Within r²SCAN+rVV10, a surface Mo atom (bonded to 10 Mo, and to N of the adsorbate; 0.1 Å above the adsorbate-free surface's top heavy atom) beside intact adsorbed pyrrole on uncovered (110) face of molybdenum (adsorption density 0.89 nm⁻²) is found to have a smallest bond length d(Mo–Mo) of 2.67 Å, a largest bond length d(Mo–Mo) of 3.21 Å and a surface–adsorbate Mo–N bond length of 2.20 Å.